Relaxed structures from a DFT study of antisite disorder in Ni3Al (Pm-3m); long-range order parameter 0.49, where 1 is ordered and 0 random, begun with parallel moments

They can include metastable forms, forms that only their symmetry keeps from distorting, and reference structures, such as a clean host or a free molecule. Many lattices were held, and may come from another functional. Learned potentials proposed many of the starting structures, and made any amorphous part.

A periodic cell (52 Al and 156 Ni atoms, net moment 12.6 μB), relaxed in PBEsol with the lattice free:
208
Lattice="-0.0139 -10.6406 -7.1244 0.0089 -7.0994 10.695 -13.8949 -0.0073 -0.0169" pbc="T T T"
Ni -3.493 -10.607 -7.079
Al -10.441 -10.54 -7.043
Ni -5.27 -10.623 -5.353
Al -7.03 -8.869 -5.408
Ni -8.658 -10.677 -5.331
Ni -1.734 -10.653 -5.33
Ni -12.208 -10.587 -5.346
Ni -3.513 -8.873 -5.33
Ni -0.026 -8.865 -5.344
Ni -10.371 -8.815 -5.299
Ni -12.26 -12.425 -3.583
Ni -8.704 -12.435 -3.573
Ni -5.195 -12.43 -3.592
Ni -1.692 -12.429 -3.602
Al -10.441 -10.648 -3.583
Ni -3.531 -10.638 -3.607
Ni -1.788 -8.894 -3.575
Ni -5.291 -8.801 -3.629
Ni -12.197 -5.408 -3.583
Ni -5.196 -5.363 -3.551
Al -6.941 -10.725 -3.502
Al -13.893 -10.572 -3.509
Ni -8.59 -8.892 -3.527
Ni -12.173 -8.795 -3.546
Al -10.319 -7.095 -3.469
Al -3.417 -7.086 -3.518
Al -0.111 -7.103 -3.486
Ni -8.67 -5.301 -3.538
Al -7.002 -7.019 -3.409
Ni -3.465 -12.45 -1.87
Ni -1.825 -10.661 -1.9
Ni -10.38 -8.899 -1.851
Ni -12.149 -14.184 -1.776
Ni -0.047 -12.476 -1.777
Ni -10.45 -12.394 -1.783
Ni -6.941 -12.442 -1.798
Ni -12.178 -10.684 -1.781
Ni -8.667 -10.703 -1.767
Ni -5.205 -10.663 -1.82
Ni -3.516 -8.878 -1.844
Ni -12.176 -7.065 -1.77
Ni -5.174 -7.084 -1.767
Ni -1.819 -7.088 -1.775
Ni -10.43 -5.333 -1.763
Ni -3.478 -5.294 -1.791
Ni -0.038 -5.259 -1.805
Ni -12.124 -3.542 -1.802
Ni -8.753 -3.546 -1.792
Ni -5.146 -3.501 -1.782
Ni -1.793 -3.493 -1.784
Ni -6.909 -8.894 -1.724
Ni -0.034 -8.844 -1.742
Ni -8.662 -7.057 -1.684
Ni -6.914 -5.272 -1.747
Al -3.453 -10.691 -0.166
Al -0.232 -10.716 -0.194
Al -12 -8.882 -0.191
Al -3.584 -14.315 -0.143
Al -6.865 -14.189 -0.081
Al -8.759 -8.88 -0.054
Ni -1.792 -8.856 -0.051
Al -0.169 -6.958 -0.128
Ni -12.212 -5.305 -0.054
Ni -0.028 -3.544 -0.057
Ni -12.107 -1.768 -0.064
Ni -13.878 -14.224 -0.006
Al -10.531 -14.054 0.027
Ni -8.647 -12.499 -0.02
Ni -12.272 -12.359 0.008
Ni -5.154 -12.422 -0.04
Ni -10.377 -10.729 -0.011
Ni -6.906 -10.693 -0.033
Ni -5.18 -8.9 -0.025
Ni -3.497 -7.074 -0.039
Ni -10.44 -7.045 -0.004
Al -6.821 -7.018 0.017
Ni -8.66 -5.302 0.003
Ni -5.145 -5.269 -0.003
Ni -1.819 -5.247 -0.019
Al -6.94 -3.513 -0.009
Al -3.473 -3.479 0.016
Ni -8.772 -1.772 -0.009
Ni -5.185 -1.741 0.016
Ni -1.739 -1.718 -0.035
Ni -1.832 -12.58 0.052
Al -10.433 -3.617 0.068
Al -13.858 -1.769 1.621
Ni -6.911 -8.926 1.715
Al -3.472 -8.808 1.725
Ni -8.639 -7.108 1.697
Ni -0.06 -5.318 1.746
Ni -12.226 -3.604 1.749
Ni -13.839 -16.017 1.762
Ni -3.515 -16.022 1.784
Ni -10.439 -15.93 1.76
Ni -6.944 -15.933 1.806
Al -1.716 -14.456 1.821
Ni -5.195 -14.262 1.806
Ni -12.188 -14.202 1.817
Ni -6.842 -12.454 1.761
Al -3.565 -12.496 1.843
Ni -10.399 -12.431 1.841
Al -8.581 -10.774 1.775
Al -12.07 -10.728 1.771
Ni -1.883 -10.708 1.783
Ni -5.124 -10.634 1.758
Ni -5.161 -7.089 1.813
Ni -1.805 -7.046 1.797
Al -12.14 -6.918 1.764
Ni -10.355 -5.343 1.773
Ni -6.922 -5.274 1.788
Al -3.491 -5.313 1.828
Ni -8.663 -3.518 1.79
Ni -5.185 -3.513 1.813
Ni -1.722 -3.523 1.772
Ni -10.479 -1.761 1.771
Ni -6.948 -1.793 1.795
Ni -3.454 -1.733 1.797
Al -8.641 -14.178 1.914
Al -0.059 -12.491 1.853
Ni -10.531 -8.9 1.862
Al -0.29 -8.888 1.853
Ni -13.871 -17.707 3.516
Ni -12.172 -15.968 3.547
Ni -3.438 -14.271 3.543
Ni -0.026 -10.65 3.521
Ni -8.622 -8.969 3.538
Al -10.2 -7.144 3.537
Al -6.968 -7.107 3.519
Ni 0.001 -7.092 3.536
Al -10.468 -3.482 3.469
Ni -3.434 -3.522 3.539
Ni -8.683 -15.97 3.57
Ni -5.223 -16.004 3.567
Ni -1.744 -16.045 3.623
Ni -10.413 -14.203 3.558
Ni -6.889 -14.183 3.58
Ni -0.054 -14.249 3.568
Ni -1.77 -12.471 3.562
Ni -12.17 -12.426 3.557
Ni -8.606 -12.438 3.619
Ni -5.213 -12.393 3.561
Ni -6.879 -10.669 3.564
Ni -5.2 -8.9 3.566
Ni -1.801 -8.872 3.638
Ni -12.085 -5.365 3.6
Ni -8.687 -5.266 3.551
Ni -5.226 -5.295 3.567
Ni -1.74 -5.341 3.578
Al -13.881 -3.655 3.595
Ni -6.956 -3.527 3.551
Al -3.481 -10.642 3.74
Al -10.333 -10.752 3.781
Al -12.25 -8.878 3.762
Al -3.496 -7.117 3.752
Al -12.167 -14.228 5.24
Al -5.14 -14.118 5.226
Ni -5.217 -3.553 5.234
Ni -1.749 -14.224 5.314
Ni -3.421 -12.466 5.346
Ni -0.032 -12.469 5.316
Ni -12.22 -10.727 5.334
Ni -10.385 -8.862 5.335
Ni -6.931 -8.901 5.324
Ni -5.289 -7.094 5.336
Ni -6.991 -5.295 5.313
Ni -3.483 -5.293 5.268
Ni -1.717 -3.577 5.329
Ni -8.737 -3.536 5.305
Ni -8.632 -14.189 5.353
Ni -10.393 -12.536 5.362
Ni -6.921 -12.439 5.359
Ni -8.584 -10.664 5.371
Ni -5.242 -10.664 5.373
Ni -1.675 -10.641 5.351
Ni -3.484 -8.868 5.413
Ni -0.05 -8.84 5.397
Ni -12.132 -7.091 5.351
Ni -8.652 -7.113 5.366
Ni -1.669 -7.084 5.351
Ni -13.842 -5.362 5.352
Al -10.386 -5.356 5.409
Al -10.444 -10.754 7.008
Al -3.467 -6.969 6.996
Ni -1.72 -12.394 7.124
Al -3.468 -10.702 7.058
Al -13.888 -10.624 7.133
Ni -12.132 -8.865 7.074
Ni -8.69 -8.885 7.105
Ni -5.183 -8.84 7.129
Ni -1.764 -8.813 7.15
Ni -13.868 -7.104 7.126
Ni -10.4 -7.068 7.112
Al -6.983 -7.094 7.146
Ni -5.264 -5.353 7.093
Ni -12.14 -5.317 7.123
Ni -1.68 -5.324 7.071
Al -6.911 -10.645 7.171
Ni -8.694 -5.228 7.161
Al -10.403 -8.821 8.821
Ni -13.876 -8.85 8.896
Ni -6.962 -8.889 8.893
Al -3.474 -8.73 8.929
Ni -12.121 -7.105 8.886
Ni -8.724 -7.052 8.892
Ni -5.208 -7.081 8.897
Ni -1.713 -7.045 8.899
Al -6.971 -7.205 10.6

A periodic cell (52 Al and 156 Ni atoms, net moment 10.2 μB), relaxed in PBEsol with the lattice free:
208
Lattice="-10.5686 -7.0729 -3.5345 -7.0252 3.5292 10.5563 -3.5266 10.6069 -7.0535" pbc="T T T"
Ni -12.371 3.511 -8.869
Ni -10.624 5.358 -8.84
Al -10.602 3.518 -7.226
Al -6.976 7.04 -7.216
Ni -12.306 1.768 -7.072
Ni -14.025 3.513 -7.109
Ni -8.879 5.331 -7.083
Ni -10.613 7.072 -7.072
Ni -5.245 8.81 -7.096
Ni -12.303 5.311 -7.029
Al -15.667 3.543 -5.361
Ni -5.259 7.069 -5.351
Al -8.857 7.165 -5.383
Ni -7.019 8.778 -5.356
Ni -5.175 10.658 -5.413
Ni -10.574 -1.766 -5.287
Ni -12.308 -0.032 -5.283
Ni -14.051 1.756 -5.327
Ni -12.367 3.528 -5.297
Ni -8.906 3.545 -5.275
Ni -17.573 5.23 -5.252
Ni -14.057 5.335 -5.262
Ni -7.084 5.37 -5.34
Ni -12.284 7.061 -5.251
Ni -3.525 8.828 -5.312
Al -8.75 -0.075 -5.172
Al -10.651 5.231 -5.239
Al -10.669 1.813 -5.147
Al -7.053 10.699 -3.746
Ni -12.323 -1.772 -3.567
Al -14.223 0.006 -3.641
Al -7.085 3.571 -3.575
Ni -5.292 5.31 -3.557
Al -6.976 7.009 -3.567
Ni -8.755 8.846 -3.569
Ni -5.338 8.922 -3.566
Ni -10.546 -3.499 -3.547
Ni -8.806 -1.812 -3.511
Ni -10.548 -0.043 -3.542
Ni -7.024 -0.025 -3.51
Ni -5.304 1.735 -3.518
Ni -15.854 1.825 -3.542
Ni -12.397 1.758 -3.498
Ni -8.826 1.769 -3.511
Ni -14.067 3.509 -3.512
Al -3.518 3.587 -3.471
Ni -12.322 5.254 -3.471
Ni -1.786 5.307 -3.542
Ni -8.886 5.401 -3.541
Al -3.543 7.105 -3.535
Ni -10.6 3.525 -3.425
Al -15.851 5.22 -3.414
Al -13.972 7.071 -3.38
Al -10.653 7.182 -3.353
Al -12.333 -0.039 -1.904
Ni -8.782 -0.022 -1.859
Ni -15.906 7.101 -1.857
Ni -5.343 -3.552 -1.773
Ni -12.328 -3.532 -1.814
Ni -8.798 -3.504 -1.764
Ni -14.115 -1.76 -1.758
Ni -7.045 -1.788 -1.787
Ni -5.293 -0.009 -1.799
Ni -14.108 1.734 -1.753
Ni -10.611 1.713 -1.77
Ni -7.055 1.744 -1.827
Ni -3.531 1.735 -1.761
Ni -15.849 3.479 -1.762
Ni -5.298 3.534 -1.84
Ni -8.814 3.564 -1.777
Ni -1.753 3.581 -1.765
Ni -17.634 5.288 -1.79
Ni -14.073 5.255 -1.777
Ni -10.591 5.317 -1.76
Ni -7.038 5.312 -1.753
Ni -3.554 5.337 -1.795
Ni -8.732 7.126 -1.758
Ni -5.351 7.108 -1.802
Ni -10.465 8.918 -1.751
Ni -8.748 10.603 -1.769
Al -10.474 -5.225 -1.678
Ni -10.589 -1.771 -1.738
Ni -15.824 -0.024 -1.715
Ni -12.384 3.477 -1.737
Ni -12.326 7.084 -1.662
Ni -14.116 8.884 -1.694
Al -7.081 8.9 -1.732
Ni -5.33 -1.807 -0.063
Ni -8.76 1.835 -0.061
Al -1.723 1.84 -0.11
Al -10.633 3.518 -0.128
Al -6.914 3.461 -0.097
Al -3.613 3.637 -0.062
Al -8.841 5.405 -0.086
Al -14.258 7.006 -0.122
Al -12.197 8.919 -0.096
Ni -12.292 -5.284 -0.021
Al -14.19 -3.689 0.004
Ni -10.527 -3.513 0.036
Al -12.356 -1.864 -0.002
Ni -8.776 -1.803 -0.012
Al -3.579 -0.098 -0.015
Ni -14.048 -0.036 -0.021
Al -7.077 -0.005 -0.032
Al -10.31 0.055 -0.035
Ni -15.818 1.717 0.008
Ni -5.28 1.72 -0.048
Al -17.588 3.498 -0.014
Al -14.184 3.619 0.03
Ni -19.362 5.236 -0.049
Ni -15.915 5.3 -0.047
Ni -12.326 5.313 -0.022
Ni -5.31 5.313 -0.02
Al -17.647 7.085 -0.042
Ni -10.53 7.114 -0.02
Ni -8.775 8.833 0.035
Ni -15.912 8.873 -0.025
Ni -10.466 10.61 0.035
Ni -7.049 10.587 0.033
Ni -8.744 12.355 0.018
Al -12.428 1.698 0.074
Al -6.917 7.092 0.119
Ni -3.506 1.786 1.623
Ni -14.053 8.744 1.623
Ni -14.066 -1.764 1.718
Ni -12.231 -0.093 1.709
Ni -15.817 -0.018 1.724
Ni -5.32 -0.045 1.719
Ni -17.599 1.695 1.703
Ni -14.101 1.718 1.75
Ni -10.604 1.769 1.714
Ni -19.401 3.52 1.694
Ni -5.266 3.515 1.725
Ni -12.292 3.567 1.71
Ni -10.475 5.235 1.739
Ni -7.097 5.19 1.726
Ni -17.612 5.265 1.704
Al -12.274 6.967 1.694
Ni -15.875 7.074 1.717
Ni -10.554 8.82 1.747
Ni -12.277 10.589 1.677
Ni -10.524 12.336 1.689
Ni -12.269 -3.574 1.813
Al -10.414 -1.81 1.792
Ni -7.092 -1.76 1.788
Ni -8.787 0.064 1.833
Ni -6.998 1.76 1.76
Al -8.838 3.341 1.804
Ni -15.856 3.526 1.754
Ni -14.136 5.367 1.76
Ni -8.785 7.077 1.764
Ni -7.017 8.831 1.788
Ni -8.782 10.58 1.755
Al -17.681 3.44 3.383
Al -14 3.553 3.409
Al -10.45 14.016 3.399
Al -14.119 -3.443 3.489
Ni -15.828 -1.727 3.496
Ni -12.261 -1.729 3.502
Al -17.603 0.013 3.492
Ni -14.069 -0.009 3.478
Ni -7.008 -0.026 3.534
Ni -5.307 1.693 3.504
Ni -15.812 1.786 3.5
Ni -12.327 1.761 3.471
Ni -10.549 3.506 3.528
Al -6.833 3.519 3.539
Ni -12.267 5.341 3.492
Al -8.716 5.341 3.534
Ni -5.258 5.321 3.52
Ni -7.014 7.069 3.51
Ni -12.34 8.786 3.461
Ni -8.773 8.837 3.519
Ni -10.548 10.576 3.465
Ni -8.821 -1.686 3.616
Al -10.544 0.124 3.622
Ni -8.702 1.791 3.589
Ni -15.942 5.21 3.56
Al -14.194 7.055 3.592
Al -10.541 7.208 3.559
Ni -15.813 -3.515 5.218
Ni -14.07 1.732 5.246
Ni -17.566 -1.759 5.254
Ni -14.08 -1.701 5.251
Ni -15.83 0.026 5.256
Ni -12.351 0.021 5.263
Ni -8.777 0.035 5.331
Ni -10.548 1.848 5.3
Ni -12.36 3.477 5.281
Ni -8.729 3.542 5.287
Ni -5.278 3.532 5.339
Al -10.634 5.13 5.346
Ni -14.057 5.257 5.265
Ni -7.008 5.303 5.297
Ni -8.854 7.03 5.262
Ni -12.286 7.066 5.284
Ni -10.566 8.871 5.265
Al -6.987 1.686 5.399
Ni -15.857 -1.726 7.002
Ni -14.093 0.016 7.013
Al -10.638 0.088 7.042
Ni -12.354 1.78 7.034
Ni -8.775 1.792 7.07
Ni -10.547 3.485 7.087
Ni -7.01 3.557 7.072
Ni -8.798 5.275 7.063
Ni -10.554 1.768 8.78
Ni -8.774 3.527 8.809

A periodic cell (52 Al and 156 Ni atoms, net moment 13.8 μB), relaxed in PBEsol with the lattice free:
208
Lattice="-3.5122 10.6566 -0.0028 -0.0178 -0.0022 -14.0957 -14.0547 -3.5541 -0.0184" pbc="T T T"
Ni -8.773 -1.826 -14.086
Ni -3.491 -0.066 -14.09
Al -14.037 -0.001 -14.092
Ni -7.063 -0.032 -14.094
Ni -8.876 1.733 -14.092
Ni -5.285 1.73 -14.082
Ni -15.788 1.762 -14.073
Ni -1.802 1.764 -14.093
Al -7.154 3.471 -14.093
Al -10.597 3.783 -14.106
Ni -12.391 5.37 -14.081
Ni -8.777 5.358 -14.063
Ni -10.598 7.064 -14.088
Ni -7.03 7.189 -14.068
Ni -8.806 8.894 -14.079
Ni -5.222 8.893 -14.097
Al -14.085 -3.461 -13.975
Ni -12.325 -1.794 -14.043
Al -14.031 3.47 -14.019
Al -3.466 3.566 -14.006
Ni -15.798 5.366 -14.021
Al -3.413 7.103 -13.962
Ni -14.078 7.162 -14.038
Ni -5.246 -0.021 -12.417
Al -10.592 1.799 -12.445
Ni -7.038 1.753 -12.375
Ni -3.527 1.771 -12.365
Ni -5.318 3.58 -12.4
Ni -7.061 5.353 -12.364
Ni -8.791 7.1 -12.365
Ni -5.287 7.092 -12.355
Ni -10.549 8.811 -12.399
Ni -10.552 -1.826 -12.271
Ni -14.128 -1.749 -12.283
Ni -12.265 0.026 -12.295
Ni -8.811 0.007 -12.341
Ni -1.837 -0.024 -12.281
Ni -14.046 1.762 -12.283
Ni -15.808 3.553 -12.289
Ni -12.261 3.55 -12.258
Ni -8.877 3.581 -12.32
Ni -1.754 3.559 -12.292
Ni -3.538 5.328 -12.333
Ni -14.06 5.357 -12.329
Ni -10.568 5.399 -12.321
Ni -15.824 7.119 -12.259
Ni -12.306 7.102 -12.334
Ni -7.032 8.857 -12.332
Ni -3.54 8.885 -12.26
Al -6.902 -0.146 -10.745
Ni -5.308 1.836 -10.674
Al -8.682 1.894 -10.663
Ni -8.717 -1.784 -10.577
Al -12.415 -1.717 -10.571
Al -10.466 -0.115 -10.603
Ni -14.144 0.004 -10.556
Al -3.63 0.059 -10.577
Ni -1.84 1.802 -10.561
Ni -7.01 3.643 -10.645
Ni -3.55 3.572 -10.623
Al -14.128 3.654 -10.559
Ni -15.871 5.324 -10.574
Ni -5.285 5.343 -10.63
Ni -1.787 5.319 -10.58
Ni -12.285 5.369 -10.558
Ni -8.78 5.359 -10.592
Al -13.995 7.045 -10.564
Ni -7.069 7.041 -10.597
Ni -10.527 7.098 -10.578
Ni -3.527 7.064 -10.579
Ni -8.777 8.795 -10.615
Al -0.107 -0.017 -10.539
Al -12.405 1.704 -10.474
Al -10.549 3.752 -10.491
Al -5.345 8.701 -10.538
Ni -10.563 -1.807 -8.852
Ni -14.132 -1.749 -8.856
Ni -5.365 0 -8.886
Ni -10.45 1.729 -8.923
Ni -3.613 1.84 -8.858
Al -6.831 1.925 -8.859
Ni -15.874 3.55 -8.866
Ni -1.811 3.553 -8.851
Ni -5.272 3.664 -8.865
Ni -3.51 5.329 -8.869
Ni -15.831 7.095 -8.91
Ni -7.117 8.826 -8.854
Ni -12.253 -0.018 -8.815
Ni -1.856 -0.003 -8.807
Ni -14.12 1.757 -8.835
Ni -12.279 3.538 -8.835
Ni -8.717 3.55 -8.849
Ni -14.068 5.337 -8.819
Ni -7.054 5.337 -8.837
Ni -10.535 5.366 -8.792
Ni -5.299 7.002 -8.812
Ni -12.262 7.125 -8.821
Ni -8.795 7.079 -8.821
Ni -3.554 8.843 -8.797
Ni -10.52 8.861 -8.814
Al -8.809 -0.151 -8.685
Al -13.963 -3.479 -7.184
Al -3.761 0.096 -7.162
Al -14.138 3.538 -7.166
Ni -10.452 3.518 -7.159
Al -5.406 8.758 -7.166
Ni -12.261 -1.766 -7.098
Al -14.064 -0.008 -7.082
Ni -8.678 1.743 -7.129
Ni -12.256 1.788 -7.118
Ni -1.827 1.774 -7.086
Al -3.541 3.573 -7.055
Ni -15.842 5.319 -7.09
Ni -12.264 5.311 -7.122
Ni -8.815 5.331 -7.07
Ni -1.773 5.293 -7.059
Ni -7.088 7.028 -7.064
Al -14.047 7.069 -7.103
Ni -10.549 7.068 -7.083
Ni -8.796 8.824 -7.066
Ni -8.741 -1.823 -7.035
Ni -10.538 0.002 -7.039
Al -6.86 0.031 -6.993
Ni -5.33 1.89 -7.011
Ni -5.289 5.339 -7.026
Al -3.464 7.003 -7.05
Al -7.049 3.669 -6.947
Ni -10.496 -1.809 -5.364
Ni -8.69 -0.015 -5.363
Al -12.146 3.612 -5.418
Ni -10.506 5.33 -5.351
Ni -15.771 7.096 -5.357
Ni -14.067 -1.805 -5.315
Ni -12.278 -0.02 -5.341
Al -1.877 0.126 -5.349
Ni -10.515 1.746 -5.339
Ni -14.027 1.828 -5.318
Ni -7.035 1.815 -5.263
Ni -8.844 3.546 -5.296
Ni -15.843 3.55 -5.347
Ni -1.754 3.576 -5.301
Ni -14.065 5.265 -5.348
Ni -7.046 5.337 -5.269
Ni -3.521 5.278 -5.27
Ni -12.311 7.021 -5.312
Ni -8.795 7.074 -5.32
Ni -5.279 7.095 -5.272
Al -10.522 8.763 -5.336
Ni -7.051 8.909 -5.337
Ni -3.616 8.994 -5.347
Ni -5.291 -0.004 -5.204
Ni -3.58 1.815 -5.241
Ni -5.272 3.59 -5.219
Al -13.844 -3.448 -3.567
Ni -8.704 -1.852 -3.554
Ni -12.239 -1.735 -3.573
Al -10.384 -0.161 -3.639
Ni -14.019 -0.011 -3.573
Al -12.322 1.705 -3.583
Ni -8.817 1.786 -3.559
Al -14.228 3.534 -3.566
Ni -10.572 3.556 -3.556
Ni -15.83 5.345 -3.597
Ni -12.392 5.263 -3.554
Al -7.068 7.007 -3.585
Al -3.425 6.975 -3.587
Ni -14.055 7.118 -3.596
Ni -3.538 0.02 -3.523
Ni -5.292 1.79 -3.507
Al -1.753 1.949 -3.502
Al -7.045 3.569 -3.489
Ni -3.559 3.561 -3.469
Ni -1.748 5.233 -3.519
Ni -8.838 5.338 -3.516
Ni -5.263 5.323 -3.47
Al -10.632 6.961 -3.519
Ni -8.815 8.818 -3.51
Al -5.355 8.924 -3.543
Al -7.053 0.046 -3.445
Ni -10.522 -1.852 -1.788
Ni -14.021 -1.716 -1.781
Ni -12.189 0.008 -1.84
Ni -1.653 -0.016 -1.806
Ni -14.051 1.717 -1.8
Al -10.441 1.831 -1.783
Ni -12.371 3.555 -1.812
Ni -8.814 3.613 -1.761
Ni -10.605 5.327 -1.793
Al -14.107 5.491 -1.751
Ni -5.2 7.189 -1.796
Ni -7.014 8.88 -1.768
Ni -5.301 -0.071 -1.733
Ni -8.805 -0.039 -1.737
Al -3.612 1.668 -1.726
Ni -7.059 1.765 -1.725
Ni -15.773 3.524 -1.727
Ni -5.262 3.57 -1.675
Ni -1.79 3.569 -1.733
Ni -3.513 5.323 -1.693
Ni -7.042 5.37 -1.749
Ni -12.31 7.111 -1.748
Ni -15.832 7.178 -1.721
Ni -10.551 8.832 -1.732
Al -3.361 8.889 -1.707
Al -8.801 7.097 -1.609
Ni -12.21 1.777 -0.057
Al -10.541 -0.216 -0.019
Al -5.366 5.418 -0.027
